| crystal | space group | system | method | remark | net magnetization [μB/atom] | experiment |
|---|---|---|---|---|---|---|
| FeGe$_{2}$SeTe$_{2}$ | Immm, No. 71 | - | DFT (r2SCAN) | not the ground state | 0.66 | - |
| V2Pd3Au3 | Fmmm | - | DFT (PBEsol) | - | 0.65 | - |
| U$_{2}$NBiSe$_{2}$ | P-4m2, No. 115 | - | SOGGA | - | 0.80 | - |
| V$_{2}$HfTe$_{4}$ | C2/m, No. 12 | - | hybrid DFT (HSE06) | not the ground state | 0.81 | - |
| PbFe$_{2}$La | P6$_{3}$/mmc, No. 194 | - | DFT-LDA | - | 0.77 | - |
| PtNi | P2/m, No. 10 | [001] axis strained uniaxially by +3% | hybrid DFT (HSE06) | - | 0.69 | unstrained PtNi (disordered, Fm-3m): saturation moment per atom 0.25 μB (disordered, vibrating sample magnetometer) |
| Al$_{6}$NiRhCo$_{4}$ | Imm2, No. 44 | ε = +1% along [001], all other strain components zero | DFT (PBEsol) | - | 0.06 | - |
| CuRh$_{5}$Mn$_{2}$ | I4/mmm, No. 139 | pressurized to 8 GPa | DFT (PBEsol) | not the ground state | 0.00 | - |